First-principles data

According to DFT (r2SCAN), Sb on Zn's site in ZnInGaO4 (space group R3m) (ordered model, charge +2, 1 unpaired electron) has a displacement of Sb from the lattice site of 0.05 Å.